In2AlN3 [Cmc21], -2.4% biaxial strain in the (100) plane, other dimensions held / DFT-PBE / orientationally averaged effective hole mass (harmonic average) 0.401 m_e / energy relative to the unstrained structure 17.59 meV per atom / average in-plane stress (tensile positive) -8.784 GPa
Mg2ZnO3 [P-6m2], +1% biaxial strain in the (0001) plane / DFT (LDA) / orientationally averaged effective hole mass (harmonic average) 1.652 m_e
ordered Ge0.25Si0.75C [P3m1], +1.5% uniaxial strain along [0001] / GFN1-xTB (tight binding) / orientationally averaged effective hole mass (harmonic average) 0.917 m_e / energy relative to the unstrained structure 3.194 meV per atom / uniaxial stress (tension positive) 5.857 GPa
W2MoO9 [Cmmm], -4.5% biaxial strain in the (010) plane, other dimensions held / DFT-PBEsol (remark: doubtful) / orientationally averaged effective hole mass (harmonic average) 1.768 m_e / energy relative to the unstrained structure 110.1 meV per atom
WMoSe4 [P-3m1], at 6 GPa / DFT (LDA) / orientationally averaged effective hole mass (harmonic average) 0.792 m_e
PbSi4C5 [R3m] / GFN1-xTB (tight binding) / orientationally averaged effective hole mass (harmonic average) 1.483 m_e / modulus of rigidity (Hill average) 113.5 GPa / Hill-averaged Young's modulus 281.3 GPa / c11 348.9 GPa / c12 112.0 GPa
MgZn4O5 [I-4m2], at 2.5 GPa / DFT-PBEsol / orientationally averaged effective hole mass (harmonic average) 0.640 m_e
Ge3SSeTe [I4mm] / DFT-PBEsol (remark: doubtful: the gap is so narrow that the bands may be inverted) / orientationally averaged effective hole mass (harmonic average) 0.121 m_e